optB88-vdW//rev-vdW-DF2 predicts that the BH2 adsorbate on Mo(321) precovered with acetylacetonate (acac) at an areal density of 1.8 nm⁻² (1.67 nm² cell, acac: acetylacetonate) (remark: the same calculation in rev-vdW-DF2 missed its lab check on clean surfaces; the layer has a lower arrangement that the search missed) has a reaction energy of formation from gaseous BH3 and gaseous H2 of -2.58 eV.